Calculated properties

cesium zinc oxide (Cs$_2$ZnO$_2$) (space group I4/mmm); r²SCAN; crystallographic density D$_x$: 4.50 g/cm³; energy relative to the most stable decomposition products: 31 meV/atom; cohesive energy: 3.11 eV atom⁻¹